{"formula": "CrF6InSc (100) surface", "sg": "C2, No. 5", "case": "film thickness 5.8 Å", "xc": "GGA-PBEsol", "surface energy σ [J m⁻²]": 0.16}
{"formula": "α-PbO2-type tin dioxide", "case": "Ag substitutional on Sn (Ag_Sn), 1 out of 8", "xc": "r2SCAN+D3(BJ)-ATM", "remark": "doubtful: it includes the strain energy of another functional's geometry", "energy of substitution [eV]": 7.31}
{"formula": "IrRu2Sc3", "case": "thin (10-10)-oriented layer, parent-cubic {211} orientation, thickness of about 8 Å, with replacement of the outermost iridium by cobalt", "xc": "r²SCAN", "magnetization M [μB/atom]": 0.12}
{"formula": "CaInBr3", "sg": "Cmcm", "case": "(010) surface, 13.8 Å film", "xc": "HLE17", "calculated minimum direct band gap [eV]": 4.004}
{"formula": "LuNbO4 (lutetium niobate)", "sg": "C2/m, No. 12", "case": "(110)-oriented surface, film thickness 11.3 Å", "xc": "HSE12", "calculated minimum direct band gap [eV]": 5.962}
{"formula": "N3NbTa5", "sg": "R3, No. 146", "case": "neutral N vacancy (V_N), 36-atom cell, chemical potentials of the pure elements", "xc": "SCAN+rVV10", "remark": "doubtful: it includes the strain energy of another functional's geometry", "defect formation energy [eV]": 2.52}
{"formula": "Ge6Ta3V7", "sg": "P-62m, No. 189", "case": "In substitutional on Ge (In_Ge) (next to 2 Ge, 2 Ta and 7 V), 1 out of 12", "xc": "r²SCAN", "N(E) within ~0.4 eV of EF [states/eV per atom]": 0.621}
{"formula": "InGaAl3As5", "sg": "Cm", "case": "(010) surface, 8.1 Å film", "xc": "HSE", "ionization potential [eV]": 5.67}
{"formula": "La2Pt3AgSi4", "sg": "P-4m2", "xc": "r²SCAN", "a-axis length [Å]": 4.314, "lattice parameter c [Å]": 10.00}
{"formula": "BiTiZn", "sg": "I4/mmm, No. 139", "xc": "LDA", "N(E) within ~0.2 eV of EF [states/eV per atom]": 0.692}
{"formula": "Y2CrPt3Si4", "sg": "P-4m2", "case": "neutral H interstitial, 30-atom cell, from the pure elements", "xc": "GGA-PBEsol", "defect formation energy [eV]": -0.20}
{"formula": "AgGeRhS4", "sg": "Imma, No. 74", "case": "neutral Ge vacancy (V_Ge), supercell size: 28 atoms", "xc": "HSE", "remark": "doubtful: the moment doesn't fit the electron count, so bands are partly filled on this k-mesh", "calculated widest band gap in the vicinity of the Fermi level [eV]": 0.312, "calculated E_gap (HOMO-LUMO) [eV]": 0.000, "M_tot per cell [μB]": 2.5, "highest spin moment of any atom [μB]": 0.445}